Calculated properties

With BEEF-vdW, we obtain for tetragonal Hf$_{4}$Ti$_{2}$OsRu (space group P4/mmm) a volume of 18.6 Å^3/atom.
Calculations on the (001) facet of orthorhombic CaSn$_{2}$Te$_{3}$ (space group Immm) (13.4 Å thick) with DFT (r2SCAN) yield an ionization potential of 4.86 eV.
Calculations on the (001) facet of monoclinic Ba$_{2}$TaN$_{3}$ (space group C2/c) (19.7 Å thick) with HSE12s (remark: doubtful: it includes the strain energy of another functional's geometry) yield a surface energy σ of 0.71 J/m^2.
With DFT (r2SCAN), we obtain for a neutral vacancy on the Rh sublattice (site 1 of 3) in orthorhombic Rh$_{5}$Sn (space group Cmmm) (36-site supercell) a mean outward displacement of first-shell atoms from the defect site of -0.033 angstrom and a maximum atomic displacement in the host lattice of 0.128 angstrom.
With HISS, we obtain for the (010) facet of monoclinic Ag$_{2}$AlTe$_{3}$ (space group Cc) (6.6 Å thick) a WF of 6.19 eV.
With DFT (PBEsol), we obtain for a neutral vacancy on the Mg sublattice in monoclinic Na$_{2}$MgZrSe$_{4}$ (space group P2/m) (32-site supercell) a total spin magnetic moment of the cell of 0.051 Bohr magnetons and a largest atomic spin magnetic moment of 0.006 Bohr magnetons.
Calculations on the (010) facet of monoclinic TaMoN (space group Cm) (5.9 Å thick) with DFT (PBEsol) yield a surface energy σ of 2.96 J/m^2.
Calculations on tetragonal FrCuF$_{3}$ (space group I4/mcm) with DFT (PBEsol) yield a C$_{44}$ of 20.89 GPa, a polycrystalline Poisson's ratio ν (Hill average) of 0.291, an isotropic aggregate V$_{P}$ of 2.844 km s⁻¹, a polycrystalline transverse sound velocity of 1.545 km s⁻¹ and a Debye characteristic temperature from elastic data of 198.8 K.
Calculations on the (101) facet of tetragonal CrRu$_{5}$Si$_{4}$ (space group P4/mmm) (8.5 Å thick) with DFT (LDA) (remark: not the ground state) yield a WF of 4.68 eV.
Calculations on the (101) surface of Sc2Rh4Pt2B (space group I4/mmm) (18.4 Å film) with DFT (r2SCAN) yield a WF of 4.85 eV.
With hybrid DFT (HSE06), we obtain for a neutral vacancy on the O sublattice (site 1 of 3) in monoclinic KH$_{3}$Cu$_{2}$P$_{2}$O$_{8}$F$_{2}$ (space group C2/m) (36-atom supercell, referenced to the pure elements) (remark: doubtful: the run may have ended in a false, metastable or unconverged electronic or spin state) an E$_{form}$ of 4.21 eV.
Calculations on the (010) facet of monoclinic Mg$_{6}$InGa$_{5}$ (space group C2/m) (6.4 Å thick) with DFT (r2SCAN) yield a surface energy σ of 0.76 J/m^2.
Calculations on the (110) facet of monoclinic barium pyrovanadate (Ba$_{2}$V$_{2}$O$_{7}$) (space group C2/m) (18.5 Å thick) with r2SCAN+rVV10 yield an ionization potential of 5.86 eV.
With PET-MAD-S 1.6 (machine-learned potential), we obtain for a neutral Ag vacancy (next to 12 Ag) in Ag7Al (space group C2/m) (32-atom cell, Ag-rich) an E$_{form}$ of 0.93 eV.
With PET-MAD-S 1.6 (machine-learned potential), we obtain for SrBiCuS2Se (space group Cmcm) a volume of 24.1 Å^3/atom.
Calculations on a (100)-oriented slab of K$_{2}$NaNbSe$_{4}$ (~12 Å thick, indexed on the ordered crystal's axes, outermost Se replaced by S) with HISS+SOC yield an electron affinity of 3.41 eV.